{"compound": "strontium aluminum carbide SrAl₂C₂", "space_group": "P-3m1", "method": "TASK", "conduction-band effective mass [m0]": 0.35}
{"compound": "AuCs₅O₂Se", "space_group": "P4/mmm", "method": "OFR2", "conduction-band effective mass [m0]": 0.99}